Task: estimate the CCSD(T)//ωB97X-D3(BJ) result for the electron-impact fragmentation of CFCl2I gas into the cation CCl2I⁺ and the atomic anion F⁻ (remark: not checked against measurements).
Answer: thermodynamic threshold (T = 0 K) 8.86 eV

Q: What does CCSD(T)//ωB97X-D3(BJ) give for the gas-phase reaction e + SiF2I → SiF2 + I⁺ + 2e (remark: not checked against measurements)?
A: The thermodynamic threshold (T = 0 K) is 11.32 eV.